Formula, Space group, Functional, Result
ErIrB4, Pbam, DFT (r2SCAN), enthalpy of formation -0.68 eV per atom
Ga₀.₁₂₅In₀.₈₇₅As/Al₀.₁₂₅In₀.₈₇₅P interface on a (001) In₀.₇₅Al₀.₂₅As substrate, -, HSE06+SOC, conduction band lineup (Al0.125In0.875P measured from Ga0.125In0.875As) 0.624 eV; valence band lineup (Ga0.125In0.875As measured from Al0.125In0.875P) 0.399 eV; calculated energy gap of Ga0.125In0.875As 0.353 eV; calculated energy gap of Al0.125In0.875P 1.38 eV